Calculated properties

- Ga4TeSe2S (space group P3m1), -4.5% equibiaxial strain in (0001): r2SCAN calculated direct band gap 0.933 eV
- MnFePtAl (space group F-43m): PBE total magnetic moment per atom 1.01 μ_B/atom